Calculated properties

Compound & System & Theory & Remark & net growth per cycle (GPC) of Pt at 200 °C [atoms/nm²] \\
\hline
thermal ALD of platinum films on the Pt(111) substrate by sequential exposures to [Pt(acac)2] and H₂O₂ & doses: 10 Pa for 2 s then 100 Pa for 10 s, with 5 s purges, acac: acetylacetonate & a mean-field microkinetic model on optB88-vdW//rev-vdW-DF2 (worse than guessing on published processes) & this model missed its lab check; the model has no sink for the precursor's carbon, so any that stays limits growth; saturation is unsure, as dense layers rebuild the surface; no growth of Pt, with solid Pt3O4 favoured; that may be false, as this functional puts deposition too far uphill; a gap in growth may be false, as a full layer can jam in the model & 0.11 \\